Simulation summary

| Formula | Space group | experiment | Method | Result |
|---|---|---|---|---|
| Ta₇B₂ | C2/m | - | r2SCAN meta-GGA | ρ 15.38 g/cm^3; formation energy ΔEcp relative to the most competing phases 144 meV/atom; E_coh 7.84 eV per atom; DOS at the Fermi level 0.56 per eV per atom |
| PaMo₃O₁₀ | P6mm | - | r²SCAN+U | ρ 6.03 g/cm^3; formation energy ΔEcp relative to the most competing phases 13 meV/atom |
| TiTaCr | P3m1 | - | r2SCAN meta-GGA | ρ 9.81 g/cm^3; formation energy ΔEcp relative to the most competing phases 72 meV/atom; E_coh 5.31 eV per atom; DOS at the Fermi level 0.83 per eV per atom |
| Ti₃Pt | Pm3̄n | - | r2SCAN meta-GGA | ρ 8.82 g/cm^3; formation energy ΔEcp relative to the most competing phases -117 meV/atom; E_coh 5.63 eV per atom; DOS at the Fermi level 0.71 per eV per atom |
| Sr2LuYAl2Ti2O12 | P1 | - | r2SCAN meta-GGA | ρ 5.92 g/cm^3; formation energy ΔEcp relative to the most competing phases 46 meV/atom; E_coh 6.63 eV per atom |
| MgGa2SiAs4 | I-42m | - | r²SCAN+rVV10 | ρ 4.46 g/cm^3; formation energy ΔEcp relative to the most competing phases 15 meV/atom; E_coh 3.53 eV per atom |
| Cu₂CdSiS₄ | I4̄2m | Cu2CdSiS4 (low-temperature, orthorhombic, Pmn21): density = 4.2621 g/cm³ (X-ray density) | r²SCAN+rVV10 | ρ 4.36 g/cm^3; formation energy ΔEcp relative to the most competing phases -15 meV/atom; E_coh 3.98 eV per atom |
| SrSnO | P4/mmm | - | r2SCAN meta-GGA | ρ 5.54 g/cm^3; formation energy ΔEcp relative to the most competing phases 287 meV/atom; E_coh 4.33 eV per atom; DOS at the Fermi level 0.30 per eV per atom |
| La₂Mg₃N₄ | P3̄m1 | - | r2SCAN meta-GGA | ρ 4.89 g/cm^3; formation energy ΔEcp relative to the most competing phases 81 meV/atom; E_coh 4.68 eV per atom |
| Ge₂N | Cc | - | r2SCAN meta-GGA | ρ 5.02 g/cm^3; formation energy ΔEcp relative to the most competing phases 83 meV/atom; E_coh 4.19 eV per atom |
| Sr₂ZnCoO₄ | Cmc2₁ | - | r²SCAN+U | ρ 5.15 g/cm^3; formation energy ΔEcp relative to the most competing phases 98 meV/atom |
| KCu₂Cl₄F | P1̄ | - | r2SCAN meta-GGA | ρ 2.99 g/cm^3; formation energy ΔEcp relative to the most competing phases 28 meV/atom; E_coh 3.16 eV per atom |
| B₁₄Se₅ | Cmcm | - | r²SCAN+rVV10 | ρ 3.71 g/cm^3; formation energy ΔEcp relative to the most competing phases 3 meV/atom; E_coh 5.53 eV per atom |
| MgO | Fm-3m | density = 3.58 g/cm³ (periclase, 298 K), cohesive energy = 5.2 eV per atom (from formation heats) | r2SCAN meta-GGA | ρ 3.60 g/cm^3; formation energy ΔEcp relative to the most competing phases -1570 meV/atom; E_coh 5.25 eV per atom |
| InTaF₈ | P2₁/c | - | r²SCAN+rVV10 | ρ 4.74 g/cm^3; formation energy ΔEcp relative to the most competing phases 17 meV/atom; E_coh 5.02 eV per atom |
| V₆ZnSn | Pmm2 | - | r2SCAN meta-GGA | ρ 6.88 g/cm^3; formation energy ΔEcp relative to the most competing phases 130 meV/atom; E_coh 4.06 eV per atom; DOS at the Fermi level 0.84 per eV per atom |